First-principles data

Q: What does HSE give for the carbon-hydrogen pair (C_O–Hᵢ) in o-HfO₂ [Pca2₁] (in its lowest form at each charge) (remark: its two charges lie on unlike sites or axes; not checked against measurements)?
A: The (+/-) defect level above the top of the valence band is 2.94 eV, the pressure derivative of the (+1/-1) level position above the valence-band maximum is 3 meV/GPa and the pressure coefficient of the depth of the (+1/-1) charge transition level below the conduction band edge is 6 meV/GPa.

Q: What does G₀W₀@r2SCAN + r2SCAN relaxation energies give for germanium substituting for carbon (Ge_C) in 3C-SiC (remark: not converged with the cell's size; not checked against measurements)?
A: The (+/0) defect level above the top of the valence band is 0.49 eV.

Q: What does DD-r2SCAN give for osmium substituting for silicon (Os_Si) in beta-Si₃N₄ (net spin 2 μB at charge -4 and 1 μB at charge -5, in a metastable form at charge -5) (remark: one charge is never the lowest (negative U); the spin is unsure; an unsure charge correction)?
A: The (4-/5-) defect level above the top of the valence band is 5.90 eV and the (4-/5-) defect level below the bottom of the conduction band is 1.05 eV.

Task: estimate the r2SCAN+rVV10 result for Br on S's site in free-standing monolayer 2H-MoS2 (remark: such values missed their lab check).
Answer: (+/0) defect level above the top of the valence band 1.12 eV, (+/0) defect level below the bottom of the conduction band 0.64 eV, charge-state transition energy E(+1/0) on the absolute vacuum scale -5.04 eV, (0/-) defect level above the top of the valence band 1.99 eV, (0/-) defect level below the bottom of the conduction band -0.23 eV and charge-state transition energy E(0/-1) on the absolute vacuum scale -4.17 eV